DFT results

* 4H hexagonal Ag, -1.2% uniaxial strain along [11-20]: r²SCAN density of states within about 0.2 eV of the Fermi energy 0.266 states/eV per atom, mean Fermi velocity ⟨vF⟩ 14.25 10⁵ m/s, uniaxial stress (tension positive) -1.324 GPa
* InB3P2As2 (P3m1, trigonal): GGA-PBEsol formation enthalpy -0.11 eV/atom
* NiCu (P-6m2, hexagonal): HSE density of states within about 0.2 eV of the Fermi energy 0.497 states/eV per atom, mean Fermi velocity ⟨vF⟩ 5.987 10⁵ m/s
* Ti2In (Cmcm, orthorhombic), -2.25% biaxial strain in the (001) plane: DFT-LDA density of states within about 0.2 eV of the Fermi energy 1.026 states/eV per atom